DFT results

We ran DFT-LDA on BaCa (space group Cmmm) (remark: without LO-TO splitting) and found that its ω_max(Γ) is 132 1/cm.

When PtPO2F6 (space group Cmmm) is calculated with HSE06+D3(BJ), the ΔH_f is -1.19 eV per atom.

When In5P3S3 (space group Pmm2) is calculated with r2SCAN meta-GGA, the ΔH_f is -0.53 eV per atom.

When PbGe4C (space group P3m1) is calculated with HSEsol, the bulk modulus B is 62 GPa.

When Ni2CuAgC8N8 (space group Amm2) is calculated with rVV10 (remark: doubtful), the Γ-point frequency of the computational cell's topmost phonon branch is 2232 1/cm.

We ran SOGGA on LaHf2Hg3In6 (space group C2/m) and found that its average volume per atom is 22.1 Å3/atom.

When Th2N2Se (space group P-3m1) is calculated with DFT (PBEsol), the calculated band gap is 1.25 eV.

We ran HSE06 hybrid DFT on Ni6InSb (space group P-6m2) and found that its ΔH_f is -0.11 eV per atom.

When hafnium(IV) nitride (space group C2/m) (-2.25% biaxial strain in the (001) plane, other dimensions held) is calculated with HSE12s, the calculated band gap is 1.78 eV. When unstrained Hf3N4 (cubic Th3P4 type, I-43d) is measured, the band gap is 1.8 eV (nearly direct; spectroscopy combined with theory, soft X-ray spectroscopy).

We ran PET-OMAD-S (machine-learned potential) on MoRhCu4 (space group F-43m) and found that its ΔH_f is 0.09 eV per atom.

When m-hafnium oxide (+4.5% shear strain between [100] and [010]) is calculated with PET-OMat-S (machine-learned potential), the total energy per atom referenced to zero strain is 9.544 meV atom⁻¹ and the shear component of the stress tensor is 5.805 GPa.

We ran DFT (PBEsol) on Ta2Co2Ir3Rh (space group Fmmm) and found that its average volume per atom is 13.7 Å3/atom.

When magnesium sesquicarbide (space group C2/m) is calculated with WC, the wavenumber of the lowest-lying optical phonon at the Brillouin zone centre (negative if imaginary) is 226.3 1/cm.

We ran DD-PBE0 on potassium hexafluorotantalate (space group R-3) (on the lattice of TlTaF6) and found that its calculated band gap is 14.04 eV.

We ran MACE-MPA-0 (machine-learned potential) on BeCu2I4 (space group I-42m) and found that its C44 is 16.77 GPa, its isotropic Poisson ratio (VRH) is 0.273, its polycrystalline longitudinal sound velocity is 2.756 km s⁻¹, its isotropic aggregate V_S is 1.540 km s⁻¹ and its θ_D from the mean sound velocity is 163.1 K.

We ran PET-OMat-S (machine-learned potential) on Sc2ZnC (space group P63/mmc) (remark: without LO-TO splitting) and found that its ω_max(Γ) is 464 1/cm.